Simulation summary

## 4H-silicon carbide, pair made of a Ti-on-Si substitution and a native C interstitial, 4H polytype, charge -1, Cs symmetry, local vibrational mode: the 3rd highest of 3, mostly of atoms other than the defect's C, in a phonon gap
DFT (r2SCAN) results
remark: its lab check passed, but had no case like this
harmonic vibrational frequency shift on substituting ¹³C for the defect's ¹²C: -1.3 cm^-1

## gallium(III) arsenide, pair made of a B-on-Ga substitution and a H interstitial, charge +1, Cs symmetry, local vibrational mode: the 4th highest of 6
DFT (r2SCAN) results
remark: the structure may be metastable in r2SCAN
Δω_harm (¹¹B→¹⁰B at defect B): 22.4 cm^-1